Computed values

1. monoclinic KVSe2 [C2/c]: MACE-MPA-0 (machine-learned potential) (remark: doubtful: it relaxed to a cell whose proportions differ from the given one's by over 8%) arithmetic mean of the Voigt and Reuss shear moduli 6.80 GPa, polycrystalline Young's modulus (Hill) 17.75 GPa
2. tetragonal TlAlBi2 [P4/mmm]: PET-OMAD-S (machine-learned potential) arithmetic mean of the Voigt and Reuss shear moduli 12.36 GPa, polycrystalline Young's modulus (Hill) 34.27 GPa, C11 64.91 GPa, C12 49.07 GPa, C13 44.17 GPa, C33 52.64 GPa
3. cubic Ca2Ge [Fm-3m]: PBEsol arithmetic mean of the Voigt and Reuss shear moduli 24.87 GPa, polycrystalline Young's modulus (Hill) 61.06 GPa, C11 83.19 GPa, C12 14.47 GPa, C44 19.99 GPa
4. orthorhombic In3PAsSb [Imm2]: PET-OMat-S (machine-learned potential) arithmetic mean of the Voigt and Reuss shear moduli 22.74 GPa, polycrystalline Young's modulus (Hill) 58.60 GPa, Voigt-Reuss-Hill Poisson ratio ν_VRH 0.289, empirical-model Hv 3.433 GPa, vL (polycrystal) 3.854 km/s, speed of sound (shear waves, polycrystal) 2.101 km/s
5. cubic KCdF3: PBE arithmetic mean of the Voigt and Reuss shear moduli 20.82 GPa, polycrystalline Young's modulus (Hill) 55.52 GPa, C11 105.1 GPa, C12 30.54 GPa, C44 13.80 GPa, Voigt-Reuss-Hill Poisson ratio ν_VRH 0.333
6. BaSrZr2O6 [Pmm2]: PBEsol arithmetic mean of the Voigt and Reuss shear moduli 84.15 GPa, polycrystalline Young's modulus (Hill) 213.8 GPa, Voigt-Reuss-Hill Poisson ratio ν_VRH 0.270, vL (polycrystal) 6.796 km/s, speed of sound (shear waves, polycrystal) 3.813 km/s
7. tetragonal ordered CuCl0.2Br0.8 [I4/mmm]: PBEsol+D3 arithmetic mean of the Voigt and Reuss shear moduli 21.07 GPa, polycrystalline Young's modulus (Hill) 57.81 GPa, C11 100.3 GPa, C12 72.00 GPa, C13 52.09 GPa
8. rhombohedral ScBi2GaO6 [R3]: PET-OMat-S (machine-learned potential) arithmetic mean of the Voigt and Reuss shear moduli 43.54 GPa, polycrystalline Young's modulus (Hill) 114.3 GPa, C11 205.4 GPa, C12 107.9 GPa, C13 46.08 GPa, C33 141.2 GPa